| crystal | space group | system | method | remark | result |
|---|---|---|---|---|---|
| beta-silicon nitride | - | antimony-for-silicon substitution, charge -1, atom: N with 2 Si at 1.62 Å, 1.8 Å from the defect | PBEsol ΔSCF on r2SCAN geometries | such values missed their lab check | core-level N 1s binding-energy shift (relative to the same site in the perfect crystal) -2.92 eV; core-level N 1s binding-energy shift (relative to the mean over N's sites in the perfect crystal) -3.21 eV |
| α-cristobalite SiO2(101) slab with single (Q3) silanols at a coverage of 4.9 nm⁻² | - | N atom (in C7H12HfNO; bonded to 2 C and Hf) of the adsorbed product of the step O-Hf(C5H5)(NMe2)2* + H2O → O-Hf(C5H5)(NMe2)(OH)* + HNMe2 (earlier: HfCp(NMe2)3 binds at O-H and loses NMe2 as HNMe2), surface coverage 0.61 nm⁻² | HSE06 ΔSCF on r2SCAN+rVV10 geometries | not checked against measurements; the product may have lower forms | core-level N 1s binding-energy shift (relative to N bonded to 2 C and Hf in gaseous HfCp(NMe2)3) 0.53 eV |
| Ru(0001), with a full layer of H in fcc hollows | - | N atom (bonded to 2 C and Hf; N-C 1.45 Å, N-Hf 2.14 Å) of intact adsorbed Hf(NMe2)4, coverage 0.99 per nm² | PBEsol ΔSCF on r2SCAN+rVV10 geometries | not checked against measurements; partly dissociated, with a bond stretched by over 18%; a bond of the surface opens | core-level N 1s binding-energy shift (relative to N bonded to 2 C and Hf in gaseous Hf(NMe2)4, after adding the adsorbate-free surface's work function) -0.65 eV |
| hydroxylated (-111) face of monoclinic-phase HfO2 bearing 2.3 terminal and 2.3 bridging OH groups per square nanometer | - | N atom (in C6H18HfN3; bonded to 2 C and Hf, and to Hf of the surface; one of 2 alike) of reacted Hf(NMe2)4 (split into C6H18HfN3 (on Hf and O) and C2H7N (with H from the slab, with no bond to the surface)), surface coverage 0.76 nm⁻² | r2SCAN ΔSCF on r2SCAN+rVV10 geometries | not checked against measurements; other products may be lower | core-level N 1s binding-energy shift (relative to N bonded to 2 C and Hf in gaseous Hf(NMe2)4) 0.10 eV; initial-state part of the N 1s shift (relative to N bonded to 2 C and Hf in gaseous Hf(NMe2)4) 1.18 eV; final-state (screening) part of the N 1s shift (relative to N bonded to 2 C and Hf in gaseous Hf(NMe2)4) -1.08 eV |
| sinoite (disilicon dinitride oxide) | - | carbon-for-nitrogen substitution neighboring a vacancy on the oxygen sublattice, charge -1, atom: N with 3 Si at 1.70 to 1.75 Å, 2.8 Å from the defect | PBEsol ΔSCF on r2SCAN geometries | such values missed their lab check | core-level N 1s binding-energy shift (relative to the perfect crystal) -0.93 eV |
| bare amorphous InGaZnO4 | - | N atom (in C6H18N3Ti; bonded to 2 C and Ti) of reacted Ti(NMe2)4 (split into C6H18N3Ti (on O and Zn) and C2H6N (on Ga)), coverage 0.86 per nm² | PBEsol ΔSCF on r2SCAN+rVV10 geometries | not checked against measurements; one small patch, and a learned potential made the glass; other products may be lower | core-level N 1s binding-energy shift (relative to N bonded to 2 C and Ti in gaseous Ti(NMe2)4) 1.65 eV |
| wurtzite gallium nitride | P63mc | tungsten-for-gallium substitution, charge +3, atom: N with 1 W at 1.88 Å and 3 Ga at 2.08 Å, 1.9 Å from the defect | HSE06 ΔSCF on r2SCAN geometries | such values missed their lab check | core-level N 1s binding-energy shift (relative to the perfect crystal) 2.22 eV |